First-principles data

| Compound | Symmetry | Method | Computed Eg [eV] |
|---|---|---|---|
| monoclinic C36H38N4O2 | C2 | r2SCAN+rVV10 | 2.74 |
| monoclinic TaSe3 | P21/m | HSE06 hybrid DFT | 0.00 |